Crystal	System	Functional	Remark	Result
Al$_{0.83}$Sc$_{0.17}$N (wurtzite), Gd content 2.08% of cation sites	zero stress, one Al$_{39}$Sc$_{8}$GdN$_{48}$ special quasirandom structure (SQS), single-domain	r2SCAN+rVV10	not checked against measurements	C11 340 GPa; C12 144 GPa; C13 126 GPa; C33 281 GPa; C44 103 GPa
Pca2₁ ZrO$_{2}$ with 6.25% Gd on cation sites, compensated by vacancies on 1.56% of O sites	biaxially strained (-2%) (111) film, one Zr$_{30}$Gd$_{2}$O$_{63}$ special quasi-random supercell, monodomain state, direction 1 the long axis and direction 3 the polar axis, with P measured from fluorite	DFT-r2SCAN	not checked against measurements; the polar phase is strongly distorted	C11 347 GPa; C22 424 GPa; C33 414 GPa; C23 143 GPa; C13 116 GPa; C12 135 GPa